Calculated properties

- reaction Cu(hfac)(vtms)(g) + 7/6 [AlH(CH3)2]3(g) → CuAl2(s) + Al(hfac)(CH3)2(g) + 1/2 Al(CH3)3(g) + vtms(g) + 7/2 CH4(g), hfac: hexafluoroacetylacetonate, vtms: vinyltrimethylsilane, SiC5H12: CCSD(T) with measured sublimation enthalpies and rev-vdW-DF2's formation energy of the solid change in enthalpy on reaction, ΔH, at 298 K -2.78 eV
- reaction MoCp(CO)2(NO)(g) + 8/3 O3(g) → Mo(s) + 4 CO2(g) + 3 CO(g) + 5/2 H2(g) + 1/2 N2(g): ωB97M(2) with measured sublimation enthalpies (remark: the same calculation in ωB97M-V missed its lab check) change in enthalpy on reaction, ΔH, at 298 K -21.78 eV